DFT results

Ti3V2Ge3 (P63/mcm), gap: HSE06 by an index that was given by hand (remark: with an index that was given by hand) → mask's difference in best focus between two pitches 12.2 nm, thickness for an optical density of 3 at 193 nm 53 nm, contrast of the mask's dense lines 92.5 %, film's refractive index n at 193 nm 1.13, film's extinction coefficient k at 193 nm 2.12